[DFT-PBEsol] Heusler TiCo2Sn (Fm-3m): net magnetic moment μ = 0.50 Bohr magnetons per atom [measured: saturation moment per atom 0.5 μB (L2_1 Heusler)]
[DFT-PBEsol] Ni2SbPO8 (Imm2): net magnetic moment μ = 0.17 Bohr magnetons per atom